Q: What does GGA-PBE give for CoPtNi2 (R-3m)?
A: The Drude plasma energy ħω_p along the c axis is 5.153 eV, the directionally averaged resistivity–mean free path product is 5.914 10⁻¹⁶ Ω m², the basal-plane resistivity scaling figure of merit (ρ_0λ) is 4.915 10⁻¹⁶ Ω m² and the ρ_0λ along c is 9.960 10⁻¹⁶ Ω m².

Task: estimate the GGA-PBE result for PdRh2Fe (No. 99).
Answer: Drude plasma energy ħω_p along the c axis 3.848 eV, directionally averaged resistivity–mean free path product 6.352 10⁻¹⁶ Ω m², basal-plane resistivity scaling figure of merit (ρ_0λ) 5.177 10⁻¹⁶ Ω m² and ρ_0λ along c 11.63 10⁻¹⁶ Ω m²

Task: estimate the GGA-PBE result for CuCo (No. 141).
Answer: Drude plasma energy ħω_p along the c axis 6.001 eV, directionally averaged resistivity–mean free path product 8.020 10⁻¹⁶ Ω m², basal-plane resistivity scaling figure of merit (ρ_0λ) 7.601 10⁻¹⁶ Ω m² and ρ_0λ along c 9.016 10⁻¹⁶ Ω m²

Task: estimate the GGA-PBE result for NiCu (No. 129).
Answer: Drude plasma energy ħω_p along the c axis 5.201 eV, directionally averaged resistivity–mean free path product 7.345 10⁻¹⁶ Ω m², basal-plane resistivity scaling figure of merit (ρ_0λ) 6.731 10⁻¹⁶ Ω m² and ρ_0λ along c 8.985 10⁻¹⁶ Ω m²

Task: estimate the GGA-PBEsol result for IrCoNiAl3 (P4mm) (remark: doubtful).
Answer: Drude plasma energy ħω_p along the c axis 4.199 eV

Task: estimate the GGA-PBEsol result for L10 iron platinum (No. 123).
Answer: Drude plasma energy ħω_p along the c axis 6.130 eV, directionally averaged resistivity–mean free path product 7.645 10⁻¹⁶ Ω m², basal-plane resistivity scaling figure of merit (ρ_0λ) 6.830 10⁻¹⁶ Ω m² and ρ_0λ along c 10.04 10⁻¹⁶ Ω m²

Q: What does GGA-PBE give for PdPtCo2 (No. 123)?
A: The Drude plasma energy ħω_p along the c axis is 6.036 eV, the directionally averaged resistivity–mean free path product is 6.695 10⁻¹⁶ Ω m², the basal-plane resistivity scaling figure of merit (ρ_0λ) is 6.326 10⁻¹⁶ Ω m² and the ρ_0λ along c is 7.579 10⁻¹⁶ Ω m².

Q: What does GGA-PBE give for In2NAs (No. 160) (remark: doubtful)?
A: The Drude plasma energy ħω_p along the c axis is 1.399 eV and the ρ_0λ along c is 118.3 10⁻¹⁶ Ω m².

Q: What does GGA-PBEsol give for Nb2MoCN2 (No. 187) (remark: doubtful)?
A: The Drude plasma energy ħω_p along the c axis is 1.293 eV.

Q: What does GGA-PBE give for CoRuTaTi (No. 99)?
A: The Drude plasma energy ħω_p along the c axis is 3.933 eV, the directionally averaged resistivity–mean free path product is 12.48 10⁻¹⁶ Ω m², the basal-plane resistivity scaling figure of merit (ρ_0λ) is 12.14 10⁻¹⁶ Ω m² and the ρ_0λ along c is 13.22 10⁻¹⁶ Ω m².

Q: What does GGA-PBEsol give for Co2IrRu (No. 123)?
A: The Drude plasma energy ħω_p along the c axis is 7.506 eV, the directionally averaged resistivity–mean free path product is 4.428 10⁻¹⁶ Ω m², the basal-plane resistivity scaling figure of merit (ρ_0λ) is 4.520 10⁻¹⁶ Ω m² and the ρ_0λ along c is 4.253 10⁻¹⁶ Ω m².

Task: estimate the GGA-PBE result for NiPtCo (No. 107).
Answer: Drude plasma energy ħω_p along the c axis 5.241 eV, directionally averaged resistivity–mean free path product 6.280 10⁻¹⁶ Ω m², basal-plane resistivity scaling figure of merit (ρ_0λ) 5.196 10⁻¹⁶ Ω m² and ρ_0λ along c 10.78 10⁻¹⁶ Ω m²

Task: estimate the GGA-PBEsol result for Co3Pd (No. 123).
Answer: Drude plasma energy ħω_p along the c axis 6.076 eV, directionally averaged resistivity–mean free path product 6.047 10⁻¹⁶ Ω m², basal-plane resistivity scaling figure of merit (ρ_0λ) 5.348 10⁻¹⁶ Ω m² and ρ_0λ along c 8.189 10⁻¹⁶ Ω m²

Task: estimate the GGA-PBEsol result for NiFe (I41/amd).
Answer: Drude plasma energy ħω_p along the c axis 6.045 eV, directionally averaged resistivity–mean free path product 7.208 10⁻¹⁶ Ω m², basal-plane resistivity scaling figure of merit (ρ_0λ) 7.716 10⁻¹⁶ Ω m² and ρ_0λ along c 6.368 10⁻¹⁶ Ω m²

Task: estimate the GGA-PBEsol result for CoRu (No. 166).
Answer: Drude plasma energy ħω_p along the c axis 6.436 eV, directionally averaged resistivity–mean free path product 4.609 10⁻¹⁶ Ω m², basal-plane resistivity scaling figure of merit (ρ_0λ) 4.136 10⁻¹⁶ Ω m² and ρ_0λ along c 5.973 10⁻¹⁶ Ω m²

Q: What does GGA-PBEsol give for Mo3Ag (No. 123) (remark: doubtful)?
A: The Drude plasma energy ħω_p along the c axis is 3.533 eV.

Task: estimate the GGA-PBEsol result for FeCoNi (I4mm).
Answer: Drude plasma energy ħω_p along the c axis 5.708 eV, directionally averaged resistivity–mean free path product 6.346 10⁻¹⁶ Ω m², basal-plane resistivity scaling figure of merit (ρ_0λ) 5.701 10⁻¹⁶ Ω m² and ρ_0λ along c 8.198 10⁻¹⁶ Ω m²

Task: estimate the GGA-PBE result for NiPt2Fe (No. 123) (pressurized to 1.5 GPa).
Answer: Drude plasma energy ħω_p along the c axis 5.658 eV, directionally averaged resistivity–mean free path product 8.393 10⁻¹⁶ Ω m², basal-plane resistivity scaling figure of merit (ρ_0λ) 8.052 10⁻¹⁶ Ω m² and ρ_0λ along c 9.171 10⁻¹⁶ Ω m²

Q: What does PBE+D3(BJ) give for PtSnSe4 (P-3m1) (remark: doubtful)?
A: The Drude plasma energy ħω_p along the c axis is 1.720 eV.

Q: What does GGA-PBE give for CoAl3 (R-3m)?
A: The Drude plasma energy ħω_p along the c axis is 5.636 eV, the directionally averaged resistivity–mean free path product is 9.555 10⁻¹⁶ Ω m², the basal-plane resistivity scaling figure of merit (ρ_0λ) is 9.184 10⁻¹⁶ Ω m² and the ρ_0λ along c is 10.39 10⁻¹⁶ Ω m².

Task: estimate the GGA-PBE result for NiPt2Rh (No. 156).
Answer: Drude plasma energy ħω_p along the c axis 5.296 eV, directionally averaged resistivity–mean free path product 5.067 10⁻¹⁶ Ω m², basal-plane resistivity scaling figure of merit (ρ_0λ) 4.570 10⁻¹⁶ Ω m² and ρ_0λ along c 6.473 10⁻¹⁶ Ω m²

Q: What does GGA-PBE give for PdNi (No. 166)?
A: The Drude plasma energy ħω_p along the c axis is 6.517 eV, the directionally averaged resistivity–mean free path product is 5.340 10⁻¹⁶ Ω m², the basal-plane resistivity scaling figure of merit (ρ_0λ) is 5.457 10⁻¹⁶ Ω m² and the ρ_0λ along c is 5.121 10⁻¹⁶ Ω m².

Task: estimate the GGA-PBEsol result for MnCoFe2 (No. 166) (remark: doubtful).
Answer: Drude plasma energy ħω_p along the c axis 4.996 eV, directionally averaged resistivity–mean free path product 4.594 10⁻¹⁶ Ω m², basal-plane resistivity scaling figure of merit (ρ_0λ) 3.827 10⁻¹⁶ Ω m² and ρ_0λ along c 7.668 10⁻¹⁶ Ω m²

Q: What does GGA-PBEsol give for VTaC (No. 156) (remark: doubtful)?
A: The Drude plasma energy ħω_p along the c axis is 2.727 eV.

Q: What does GGA-PBE give for TiAgAl2 (P3m1) (remark: doubtful)?
A: The Drude plasma energy ħω_p along the c axis is 3.285 eV.

Q: What does GGA-PBE give for CoPd (No. 156)?
A: The Drude plasma energy ħω_p along the c axis is 4.704 eV, the directionally averaged resistivity–mean free path product is 7.746 10⁻¹⁶ Ω m², the basal-plane resistivity scaling figure of merit (ρ_0λ) is 6.338 10⁻¹⁶ Ω m² and the ρ_0λ along c is 13.94 10⁻¹⁶ Ω m².

Q: What does GGA-PBE give for PdPtFe (No. 156) (remark: not the ground state)?
A: The Drude plasma energy ħω_p along the c axis is 4.899 eV, the directionally averaged resistivity–mean free path product is 7.690 10⁻¹⁶ Ω m², the basal-plane resistivity scaling figure of merit (ρ_0λ) is 6.360 10⁻¹⁶ Ω m² and the ρ_0λ along c is 13.22 10⁻¹⁶ Ω m².

Task: estimate the GGA-PBEsol result for RhCo2 (P-3m1).
Answer: Drude plasma energy ħω_p along the c axis 5.945 eV, directionally averaged resistivity–mean free path product 5.130 10⁻¹⁶ Ω m², basal-plane resistivity scaling figure of merit (ρ_0λ) 4.758 10⁻¹⁶ Ω m² and ρ_0λ along c 6.081 10⁻¹⁶ Ω m²

Q: What does GGA-PBEsol give for NiMo2 (I4/mmm) (remark: doubtful)?
A: The Drude plasma energy ħω_p along the c axis is 4.488 eV and the ρ_0λ along c is 6.780 10⁻¹⁶ Ω m².

Task: estimate the GGA-PBEsol result for Co2RhMo (No. 156).
Answer: Drude plasma energy ħω_p along the c axis 4.726 eV, directionally averaged resistivity–mean free path product 6.179 10⁻¹⁶ Ω m², basal-plane resistivity scaling figure of merit (ρ_0λ) 5.435 10⁻¹⁶ Ω m² and ρ_0λ along c 8.506 10⁻¹⁶ Ω m²

Task: estimate the GGA-PBEsol result for NbTa2CN2 (No. 187) (remark: doubtful).
Answer: Drude plasma energy ħω_p along the c axis 2.135 eV and ρ_0λ along c 36.58 10⁻¹⁶ Ω m²

Task: estimate the GGA-PBEsol result for CoAl (P3m1).
Answer: Drude plasma energy ħω_p along the c axis 4.952 eV, directionally averaged resistivity–mean free path product 8.955 10⁻¹⁶ Ω m², basal-plane resistivity scaling figure of merit (ρ_0λ) 8.384 10⁻¹⁶ Ω m² and ρ_0λ along c 10.37 10⁻¹⁶ Ω m²